cubic Y2O3 in Ia-3, Al on Y's site, charge +2, C2 symmetry
functional: HSE06 at r2SCAN's lattice
interatomic distance d_Al–O from the defect Al, averaged over 4 adjacent O atoms: 1.840 Å